At the MACE-MPA-0 (machine-learned potential) level, cadmium tin oxide (CdSnO2) (space group I-42d) shows a volume of 17.7 Å³ per atom.

According to MACE-MPA-0 (machine-learned potential), ordered Mn2HgSe0.5Te2.5 (space group Cm) has a volume of 33.2 Å³ per atom.

According to PET-MAD-S 1.6 (machine-learned potential), YCoZn4 (space group F-43m) (at 2.5 GPa) has a volume of 14.9 Å³ per atom.

According to SOGGA, Heusler TiRu2Al (space group Fm-3m) has a volume of 13.6 Å³ per atom.